* Mg4CdSe5 [R3m]: DFT-PBE direction-averaged hole mass m_h (harmonic mean) 0.477 m0
* monoclinic ordered In0.5Al0.5N [C2]: DFT-PBEsol direction-averaged hole mass m_h (harmonic mean) 0.332 m0
* tetragonal SrMg2N2 [P4mm], -1% uniaxial strain along [100]: DFT-PBEsol direction-averaged hole mass m_h (harmonic mean) 1.149 m0, total energy per atom referenced to zero strain 0.915 meV/atom, uniaxial stress σ (positive in tension) -1.742 GPa
* orthorhombic TlCu2Br3 [Cmcm], on the lattice of CsCu2Br3: DFT-PBE direction-averaged hole mass m_h (harmonic mean) 2.496 m0
* Y2Sc2InGa2N7 [Imm2], +2% biaxial strain in the (010) plane, other dimensions held: DFT-PBEsol direction-averaged hole mass m_h (harmonic mean) 0.426 m0, total energy per atom referenced to zero strain 13.11 meV/atom, mean in-plane stress (negative in compression) 8.363 GPa
* monoclinic SbNb2VO10 [Pm]: DFT-PBE direction-averaged hole mass m_h (harmonic mean) 3.042 m0
* orthorhombic Y2PF3 [Cmmm], at 6 GPa: DFT-PBEsol direction-averaged hole mass m_h (harmonic mean) 1.740 m0
* tetragonal YInF6 [P4/mmm], +1.5% biaxial strain in the (110) plane, other dimensions held: r2SCAN+SOC (remark: doubtful) direction-averaged hole mass m_h (harmonic mean) 3.666 m0
* orthorhombic Nb2O5 [Pbam], +1% uniaxial strain along [010]: DFT (LDA) (remark: doubtful) direction-averaged hole mass m_h (harmonic mean) 3.786 m0
* tetragonal BaTiO3 [P4mm], +1% uniaxial strain along [100]: DFT-PBE (remark: doubtful) direction-averaged hole mass m_h (harmonic mean) 1.268 m0
* monoclinic CdInS2Br [C2/m]: PBE+D3(BJ) (remark: doubtful) direction-averaged hole mass m_h (harmonic mean) 0.911 m0
* PbAl2HfO6 [Imm2]: RPBE direction-averaged hole mass m_h (harmonic mean) 1.273 m0